{"formula": "AgIn2S3Cl", "sg": "R-3m", "xc": "r²SCAN", "hole effective mass m_h* in the (001) plane [m₀]": 0.97, "c-axis hole effective mass [m₀]": 10}